## gaseous Mo(CO)4(PMe3)⁺, doublet, cation of: tetracarbonyl(trimethylphosphine)molybdenum
ωB97X-D3(BJ) results
θ_max(C–Mo–P): 175 deg

## gaseous Mo(CO)3(PF3)⁻, doublet, anion of: tricarbonyl(trifluorophosphine)molybdenum
ωB97X-D3(BJ) results
θ_max(C–Mo–P): 95 deg